Simulation summary

Si0.5Ge0.5(100) with Si–Ge dimers each carrying OH on the Si and H on the Ge, the OH alternating sides along the row, reaction Ge-H* + MoO2Cl2 → Ge-(MoO2Cl2·H)*, 1.22 nm² supercell | r2SCAN+rVV10 (remark: one random arrangement of the alloy) | dTS(H–Mo) of the bond formed in the reaction 1.78 Å | dTS(O–Ge) of the bond formed in the reaction 2.49 Å | dTS(Ge–H) of the bond cleaved in the reaction 1.96 Å | lower limit of the transition-state imaginary frequency 162 cm⁻¹